crystal	space group	case	functional	remark	electron effective mass m* [mₑ]	measured
ZrHfGeSiO₈	No. 82	1 + 1 superlattice	rSCAN	-	2.92	-
chalcopyrite MgGeAs₂	-	-	GLLB-SC	-	0.11	-
rocksalt CsCl	No. 225	-	GGA-PBEsol	-	0.40	-
GeSiO₄	No. 31	-	GGA-PBEsol	-	0.39	-
GaN	P63/mmc	-	GGA-PBEsol	doubtful: it relaxed to a cell whose proportions differ from the given one's by over 8%	0.15	GaN (wurtzite, P63mc): electron mass 0.2 m_e (at band edge)
Cd₂Zn₂S₂TeSe	No. 113	2 + 2 superlattice	GGA-PBE	-	0.09	-
SnSi₂GeO₈	No. 115	1 + 1 superlattice	PBE+D3(BJ)	-	0.54	-
Ge₂SeS	No. 26	-	DFT-LDA	-	0.24	-
CsKAl2F8	P-4m2	1 + 1 superlattice	GGA-PBEsol	-	0.56	-
SrCaH4	P4/mmm	1 + 1 superlattice	r2SCAN+D3(BJ)	-	0.53	-
CdZnSeTe	No. 25	1 + 1 superlattice	PBE+D3(BJ)	-	0.06	-
Zn3S2Se	R3	-	GGA-PBEsol	-	0.15	-
In₂AlScN₄	No. 10	1 + 1 superlattice	WC	-	0.14	-
rocksalt SrSe	No. 225	-	GGA-PBE	-	0.39	-
GaAlPAs	No. 160	-	GGA-PBE	-	0.11	-
MgPbSe₂	No. 186	-	GGA-PBE	-	0.71	-
HfSi₂C₃	No. 186	-	PBEsol+SOC	-	0.85	-
Sn4SSe3	Pm	-	rev-vdW-DF2	-	0.16	-
MoWSeSTe₂	No. 156	2 + 2 superlattice	rev-vdW-DF2	doubtful: the gap is so narrow that the bands may be inverted	0.99	-
Al2Ga2P2AsSb	C2	1 + 1 superlattice	RPBE+D3	-	0.16	-
Sb₄S₂TeSeI₄	No. 6	1 + 1 superlattice	PBE+D3(BJ)	-	0.29	-
SrO2	I4/mmm	-	PBE+D3	-	1.05	-
Al2SbAs	P-4m2	2 + 2 superlattice	mBJ	-	0.25	-
AlGaAs₂	No. 26	-	vdW-DF-C09	-	0.09	-